Task: estimate the r2SCAN+rVV10, against HSE06's band edges result for Zn on the Al site (Zn_{Al}) in Al2Te2Se (No. 20).
Answer: Zn acceptor level above the valence band maximum 0.55 eV and ionization energy of the deepest defect level, measured from the nearer band edge 0.55 eV